Calculated properties

Formula & System & Functional & Remark & Quadrupole coupling C_Q of ¹¹⁵In [MHz] \\
\hline
InGaZnO$_{4}$ in a low-density amorphous state at 4.75 g/cm³ & In atom (bonded to 5 O; 3.84 Å from the defect) at an O vacancy (charge 0; the missing O was bonded to 2 In and 1 Ga; nearest metals Ga at 1.9 Å, In at 1.9 Å, In at 2.4 Å, Zn at 3.3 Å and Zn at 3.4 Å) & LAK on r²SCAN geometries & such values missed their lab check, which had only other elements; a learned potential made the glass; the structure isn't a minimum in HSE06; the sign means little, as η is near 1 & 250 \\